According to r²SCAN+rVV10//rev-vdW-DF2, the reaction Mo(NO)* → Mo* + NO* on Mo(321) (remark: the same calculation in rev-vdW-DF2 missed its lab check; a ligand is bound by another atom than usual) has an Ea from the adsorbed reactant of 0.61 eV.
According to RPBE//rev-vdW-DF2, the reaction Ti(cyclo[CCHCHCHCH])(N(CH3)2)3* → Ti(N(CH3)2)3* + cyclo[CCHCHCHCH]* on Si-terminated C49-TiSi2(021) (axes a < c < b) has an Ea from the adsorbed reactant of 1.08 eV.
At the r²SCAN+rVV10//rev-vdW-DF2 level, the dissociation step *RuO(CH₂CHCHCH₂) → *RuO + *CH₂CHCHCH₂ on the (0001) facet of Ru (remark: the same calculation in rev-vdW-DF2 missed its lab check) shows an Ea from the adsorbed reactant of 0.71 eV.
According to r²SCAN+rVV10//rev-vdW-DF2, N₂H₄(a) → 2 NH₂(a) over Rh(211) (remark: the same calculation in rev-vdW-DF2 missed its lab check; the slab's lower magnetic state isn't used) has an Ea from the adsorbed reactant of 0.46 eV and a TS energy vs. gas-phase reactant of -1.52 eV.
According to RPBE//rev-vdW-DF2, the MoSi₂(10-11) surface reaction CH₂CHCHC* → CHCHCHC* + H* (hexagonal crystal structure, Si-terminated slab) (remark: the barrier may be too low, as DFT didn't follow the whole path) has an Ea from the adsorbed reactant of 0.93 eV.
At the optB88-vdW//rev-vdW-DF2 level, the reaction Ir(EtCp)(cod)* → Ir(cyclo[C(CHCH3)CHCHCHCH])(cod)* + H* on Ir(111) precovered with 1.2 (EtCp) per nm² (1.61 nm² cell, cod: 1,5-cyclooctadiene) (remark: the same calculation in rev-vdW-DF2 missed its lab check on clean surfaces' barriers; the barrier may be too high, as the path starts above the reactants' lowest state) shows an Ea from the adsorbed reactant of 1.15 eV.
According to optB88-vdW//rev-vdW-DF2, splitting of CH₃NH₂* into CH₃* + NH₂* on the mixed aluminum/iridium-terminated IrAl(110) surface (remark: the same calculation in rev-vdW-DF2 missed its lab check) has an Ea from the adsorbed reactant of 2.07 eV and a TS energy vs. gas-phase reactant of 0.96 eV.
According to rev-vdW-DF2, WHBr* → WBr* + H* on W(110) (remark: this method missed its lab check) has an Ea from the adsorbed reactant of 0.61 eV.
At the RPBE//rev-vdW-DF2 level, SiCl₃N(C(CH₃)(NCH₃))(CH₃)* → SiCl₂N(C(CH₃)(NCH₃))(CH₃)* + Cl* on the Si-terminated IrSi(011) surface (b < a < c) (remark: a lower, chelated state may have been missed; DFT didn't follow the whole path; the reactant is unbound in this method, so this means little) shows an Ea from the adsorbed reactant of 0.65 eV.
At the rev-vdW-DF2 level, the reaction AlClI2* → AlI2* + Cl* on Al/Rh-terminated RhAl(110) (remark: this method missed its lab check; a pose with a barely broken bond is lower; the saddle has no imaginary mode on a rigid slab) shows an Ea from the adsorbed reactant of 0.13 eV.
At the rev-vdW-DF2 level, the reaction Al(CH3CH(CH2)CH3)2(acac)* → Al(CH3CH(CH2)CH3)(acac)* + CH3CH(CH2)CH3* on Al/Co-terminated CoAl(110) (acac: acetylacetonate) (remark: this method missed its lab check; the program warned about an electronic state; an earlier saddle may be higher) shows an Ea from the adsorbed reactant of 0.74 eV and a TS energy vs. gas-phase reactant of -1.33 eV.
According to RPBE//rev-vdW-DF2, the reaction CH3C(C)(CH3)NH2* → CH3C(C)CH3* + NH2* on Ni(111) has an Ea from the adsorbed reactant of 1.15 eV.
According to rev-vdW-DF2, the reaction Ti(N(CH3)2)Cp(NH)* → TiCp(NH)* + N(CH3)2* on N/Ti-terminated TiN(100) (remark: this method missed its lab check) has an Ea from the adsorbed reactant of 1.79 eV.
According to optB88-vdW//rev-vdW-DF2, the reaction Al(C2H5)2(acac)* → Al(C2H5)(acac)* + C2H5* on Al-terminated θ-CuAl2(001) (acac: acetylacetonate) (remark: the same calculation in rev-vdW-DF2 missed its lab check) has an Ea from the adsorbed reactant of 0.78 eV and a TS energy vs. gas-phase reactant of -1.44 eV.
At the r²SCAN+rVV10//rev-vdW-DF2 level, cyclo[CH(SiH)CHCHCHCH]* → cyclo[CH(Si)CHCHCHCH]* + H* on Ni/Si-terminated NiSi(111) (remark: the same calculation in rev-vdW-DF2 missed its lab check; the saddle is mainly another motion than the bond's breaking) shows an Ea from the adsorbed reactant of 0.57 eV.
At the rev-vdW-DF2 level, *CH₃O → *HCHO + *H on the Co/Si-terminated CoSi₂(110) facet (remark: this method missed its lab check; the barrier may be too low, as DFT didn't follow the whole path) shows an Ea from the adsorbed reactant of 1.30 eV.
At the rev-vdW-DF2 level, the reaction Rh(CO)* → Rh* + CO* on Si-terminated MnP-type RhSi(011) (axes b < a < c) (remark: this method missed its lab check) shows an Ea from the adsorbed reactant of 1.24 eV.
According to rev-vdW-DF2, CH₃CH₂CH₂C* → CH₃CH₂CHC* + H* on the Si-terminated Mo₃Si(110) surface (remark: this method missed its lab check) has an Ea from the adsorbed reactant of 0.46 eV.
According to optB88-vdW//rev-vdW-DF2, the reaction RuCp2* → Ru(cyclo[CCHCHCHCH])(Cp)* + H* on Ru/Si-terminated CsCl-type RuSi(110) (remark: the same calculation in rev-vdW-DF2 missed its lab check; the barrier may be too low, as DFT didn't follow the whole path) has an Ea from the adsorbed reactant of 0.39 eV and a TS energy vs. gas-phase reactant of -0.27 eV.
At the RPBE//rev-vdW-DF2 level, the dissociation of Ta(NH₃)Cl₂* into Ta(NH₃)Cl* and Cl* on N-terminated ε-TaN(10-11) shows an Ea from the adsorbed reactant of 0.26 eV.
At the RPBE//rev-vdW-DF2 level, the reaction SiH2Cl* → SiHCl* + H* on Si-terminated Mo5Si3(110) shows an Ea from the adsorbed reactant of 0.77 eV.
At the rev-vdW-DF2 level, the reaction AlH3* → AlH2* + H* on Cu(111) (remark: this method missed its lab check) shows an Ea from the adsorbed reactant of 0.05 eV and a TS energy vs. gas-phase reactant of -1.74 eV.
According to rev-vdW-DF2, CHC* → C2* + H* on the Al-terminated Al₃Ti(110) surface (remark: this method missed its lab check) has an Ea from the adsorbed reactant of 1.13 eV.
According to optB88-vdW//rev-vdW-DF2, CH₃N(C)CH₂* → CH₃N(C)CH* + H* on Co(0001) (remark: the same calculation in rev-vdW-DF2 missed its lab check) has an Ea from the adsorbed reactant of 0.61 eV.
At the r²SCAN+rVV10//rev-vdW-DF2 level, the reaction CHC* → CH* + C* on Al/Sc-terminated Al3Sc(111) precovered with 13.8 N per nm² (1.16 nm² cell) (remark: the same calculation in rev-vdW-DF2 missed its lab check on clean surfaces' barriers; the surface itself rearranges; the layer rearranges into a lower form than its reference; the layer has a lower arrangement that the search missed; the barrier may be too high, as the path starts above the reactants' lowest state; counts from the reactant's rearranged layer; the top may be too high, as its layer is in a higher form than the reactant's; the layer is metastable) shows an Ea from the adsorbed reactant of 3.05 eV.
At the r²SCAN+rVV10//rev-vdW-DF2 level, the reaction SiHOCH3* → CH3O* + SiH* on Si-terminated HfSi(210) (axes b < c < a) (remark: the same calculation in rev-vdW-DF2 missed its lab check) shows an Ea from the adsorbed reactant of 0.46 eV.
According to optB88-vdW//rev-vdW-DF2, the reaction Al(EtCp)Cl* → Al(EtCp)* + Cl* on Al/Ni-terminated NiAl(110) (remark: the same calculation in rev-vdW-DF2 missed its lab check) has an Ea from the adsorbed reactant of 0.16 eV.
According to r²SCAN+rVV10//rev-vdW-DF2, the elementary step *BN → *B + *N on the Al-terminated (100) surface of RuAl (remark: the same calculation in rev-vdW-DF2 missed its lab check) has an Ea from the adsorbed reactant of 2.44 eV.
According to rev-vdW-DF2, the transfer of one hydrogen atom from adsorbed CH₂CCH to the Mo/N-terminated β-Mo₂N(001) surface to leave adsorbed CH₂CC (remark: this method missed its lab check; the program warned about an electronic state) has an Ea from the adsorbed reactant of 0.26 eV.